Simulation summary

Crystal & Space group & Case & Theory & Computed smallest direct gap [eV] \\
\hline
C2As2F12N2Te4 & P21/c & at 2 GPa & optB86b-vdW & 1.549 \\
ordered W$_{0.5}$Mo$_{0.5}$S$_{0.5}$Se$_{1.5}$ & Pm & under uniaxial strain of -0.8% in the [010] direction & PBE0@PBE & 2.389 \\